{"compound": "wurtzite aluminum nitride", "system": "(Ge_Al–S_N) defect complex, charge 0, atom: Al with 3 N at 1.85 to 1.86 Å and 1 S at 2.25 Å, 2.2 Å from the defect", "method": "HSE06 ΔSCF on r2SCAN geometries", "remark": "such values missed their lab check, which had only other elements", "Al 2p binding energy shift with respect to the pristine bulk [eV]": 0.28}